DFT results

Compound; Symmetry; System; Theory; Result; measured
tetragonal Zn2SnS4; No. 82; -; r2SCANh; heat of formation -0.76 eV atom⁻¹; -
hexagonal Sc3Ni2In3; No. 189; -; r2SCAN, from the Fermi surface; average unscreened plasma frequency 3.97 eV; -
tetragonal ThOS; No. 129; -; HSE06 hybrid DFT; total magnetic moment per atom 0.00 Bohr magnetons per atom; -
Sr3Bi2O; Cmcm; -; Boltzmann transport in two models of scattering (r2SCAN's bands fitted to HSE06's, with spin-orbit coupling); two-signed Seebeck coefficient S (T = 300 K) -2 μV K⁻¹; -
orthorhombic Pb2LaCu3O7; No. 47; (103)-oriented surface; r2SCAN meta-GGA; E_surf 0.50 J m-2; -
tetragonal SiO2; No. 122; temperature: 600; GGA-PBEsol; "κL in the highest-conductivity direction (BTE, PBEsol, 600 K) 4.07 W/mK; κl,avg (600 K, isotopically pure, BTE, PBEsol) 4.07 W/mK; four-phonon scattering fraction for heat-carrying phonons at 600 K (BTE, PBEsol) 45.0 %; phonon mean free path at 50% cumulative lattice thermal conductivity at 600 K (BTE, PBEsol) 2.4 nm; a-axis lattice thermal conductivity at 600 K (BTE, PBEsol) 4.07 W/mK; κL along b at 600 K (BTE, PBEsol) 4.07 W/mK"; -
spinel MgNi2O4; -; -; r2SCAN meta-GGA; total magnetic moment per atom 0.29 Bohr magnetons per atom; -
monoclinic LiAlSi2N4; No. 7; wavelength: 193, thickness: 2000, diameter: 80, bias: 5, gap: HSE06, bands: semilocal; HSE06, without spin-orbit coupling; calculated photodiode Eg 5.99 eV; -
rhombohedral Ca3Cd(O2)4; No. 148; -; r2SCAN meta-GGA; calculated minimum direct energy gap 3.55 eV; -
tetragonal Zn2SnP2Te; No. 119; -; HSE06 hybrid DFT; "HSE06 hole DOS mass 0.30 m_e; density of states effective mass for electrons mde with the HSE06 hybrid functional 0.16 m_e; hole Fermi surface complexity factor (HSE06) 0.8; minimum effective mass of holes over all directions at the HSE06 level 0.29 m_e; HSE06-calculated hole mass mh along the highest-mass direction 0.57 m_e; smallest HSE06-calculated vertical energy distance from the hole band to the next band near the VB edge 0.14 eV"; -
rhombohedral YAgZnTe3; No. 160; -; MPB, on r2SCAN with the gap of HSE06; min. pitch of two adjacent waveguides operating at 1550 nm 1293 nm; -
Fe3Co3Ni2; Pmmm; -; r2SCAN meta-GGA; heat of formation -0.07 eV atom⁻¹; -
PtSnO4; P2/m; temperature: 300; r2SCAN meta-GGA; "lattice thermal conductivity along the most conductive direction at room temperature (BTE, r2SCAN) 44.54 W/mK; isotropic average of the lattice thermal conductivity tensor at room temperature without isotopic disorder (phonon Boltzmann equation, r2SCAN meta-GGA) 29.39 W/mK; four-phonon contribution to the total scattering rate of heat-carrying phonons at room temperature (BTE, r2SCAN) 15.7 %; phonon mean-free-path at a normalised accumulated thermal conductivity of 0.5 at room temperature (Peierls–Boltzmann equation, r²SCAN) 53.1 nm; phononic thermal conductivity κph parallel to the crystallographic a axis at room temperature from the BTE at the r2SCAN level 20.17 W/mK; lattice thermal cond. κ_latt ∥ b (T = 300 K, r2SCAN, Boltzmann eq.) 44.54 W/mK"; -
trigonal AgMnSe2; No. 156; -; r2SCAN meta-GGA; heat of formation -0.50 eV atom⁻¹; -
trigonal CoRu3B6; No. 156; -; GGA-PBEsol; V/N 8.9 Å³/atom; -
rhombohedral Pb2S3; No. 166; -; r2SCAN meta-GGA; "smallest principal plasma frequency ħω_p 3.53 eV; ratio of the two largest principal plasma energies (smaller/larger) 1; total solar absorptance of a smooth, flat surface 44 %; Q_LSP (−ε′/ε″) at 1550 nm 0.29; spectral reflectance at 1550 nm 68 %; reflectance contrast between polarisations at 1550 nm 1 points"; -
orthorhombic ZrSiO4; No. 63; -; r2SCAN meta-GGA; heat of formation -3.25 eV atom⁻¹; ZrSiO4 (phase not stated): formation enthalpy -484 kcal/mol (298 K)
orthorhombic La3TiO6; No. 36; -; r2SCAN+U; calculated minimum direct energy gap 0.98 eV; -
RbTaO3; R3m; -; HSE06 hybrid DFT; calculated minimum direct energy gap 4.51 eV; -
triclinic MgNb6O16; No. 2; -; GGA-PBEsol; calculated bandgap 2.27 eV; -
Li3SrNiBi5; P21/m; -; r2SCAN meta-GGA; "ratio of the two largest principal plasma energies (smaller/larger) 0.97; total solar absorptance of a smooth, flat surface 28 %; T_vis (daylight, 10 nm thick film) 62 %; Q_LSP (−ε′/ε″) at 633 nm 3.18; spectral reflectance at 633 nm 67 %; reflectance contrast between polarisations at 633 nm 73 points"; -
hexagonal TlAlO3; No. 194; temperature: 300, bands: hse06, carriers: electrons, doping: 19; strained cells' stresses (r2SCAN); longitudinal elastic constant cl (input to AMSET) 283 GPa; -
monoclinic BiAsO3; No. 14; -; DD-RSH-CAM with spin-orbit coupling; calculated bandgap 4.14 eV; -
CdIn2S4; P-42m; -; r2SCAN meta-GGA; heat of formation -0.77 eV atom⁻¹; -